Simulation summary

BLYP run on PtCu₂Ga (#123) finished: heat of formation = -0.2 eV per atom
r2SCAN run on Cs₂Ag₂HfS₄ (#21) finished: heat of formation = -1.3 eV per atom
OFR2 run on Li₃CrMo₂O₆ (#12) (remark: not the ground state; doubtful: it includes the strain energy of another functional's geometry) finished: heat of formation = -2.0 eV per atom
PBEsol run on Ca2GeO4 (Pbam) finished: heat of formation = -2.6 eV per atom
HSE06 run on Zn2Cd3HgO6 (P1) finished: heat of formation = -1.0 eV per atom
PBEsol run on La₂Ni₄AsPN₂ (#38) finished: heat of formation = -0.9 eV per atom
MS-PBEl run on WTiC₂ (#174) finished: heat of formation = 0.1 eV per atom
PBEsol run on LuZr₃N₄ (#65) finished: heat of formation = -1.9 eV per atom
LDA run on MgCdGe₂As₄ (#82) finished: heat of formation = -0.2 eV per atom
r2SCAN+D3(BJ)+SOC run on Zr₂ZnN (#63) finished: heat of formation = -1.2 eV per atom
LAK run on PdPtSe2 (Pmmm) (remark: doubtful: it includes the strain energy of another functional's geometry) finished: heat of formation = -0.4 eV per atom
HSE06 run on CsKIn₂O₂ (#8) finished: heat of formation = -1.0 eV per atom